DFT results

Within RPBE//r2SCAN+rVV10, the reaction O-MoCl4* + H2O + H2O → O-MoCl3(OH)* + HCl + H2O (co-reactant's ligand exchange; following O-H* + MoCl5 → O-MoCl4* + HCl; the grafted Mo is bonded to one O of the surface) on α-cristobalite SiO2(101) with 4.9 single silanols per nm² (1.63 nm² cell) (remark: r2SCAN+rVV10 missed its lab check on barriers; the saddle may be that of another motion) is found to have an E_a, largest rise from a local minimum to a saddle point of 0.84 eV.